crystal, symmetry, case, functional, remark, vertical emission energy for recombination of a conduction band electron with the defect in charge state +4 [eV], "vertical excitation energy from the defect level to the CBM, initial charge state +3 [eV]"
monoclinic HfO2, P21/c, "C on O's site, on the O site with 3 Hf neighbours at a mean 2.08 Å, net spin 0 μB at charge +4 and 1 μB at charge +3, in a metastable form at charge +4", DFT-r2SCAN, it has rearranged away from the named sites; such energies were too low in their lab check, 1.74, 4.25